Calculated properties

Compound	Space group	Method	Average nearest-neighbor distance at the 3-coordinate Pd site [Å]
Mg6Pd4ZnCdSi4	Cm, #8	r²SCAN	2.468